r2SCAN gives monoclinic GeNbSi2C3Sn [Cm, #8] (with the lattice vectors of GePbSi2C3Sn) an average nearest-neighbor distance ⟨d_NN⟩ of 2.078 Å and a ⟨d_NN⟩ (Nb site, 4-fold coordination) of 2.242 Å.

r2SCAN predicts that monoclinic strontium peroxide [C2/c, #15] ((001)-plane biaxial strain: -2.25%, cell clamped out of plane) has an average nearest-neighbor distance ⟨d_NN⟩ of 1.824 Å, a shortest O–neighbor distance in the first coordination shell of 1.493 Å and a longest O–X distance (X = first-shell neighbor) of 1.493 Å.

r2SCAN gives cubic GaFe [Pm-3m, #221] (with the lattice vectors of FeAl) an average nearest-neighbor distance ⟨d_NN⟩ of 2.469 Å and a ⟨d_NN⟩ (Ga site, 8-fold coordination) of 2.469 Å.

r2SCAN predicts that monoclinic CuPdO2 [C2/m, #12] (with the lattice vectors of PdAgO2) has an average nearest-neighbor distance ⟨d_NN⟩ of 1.945 Å and a ⟨d_NN⟩ (Cu site, 2-fold coordination) of 1.921 Å.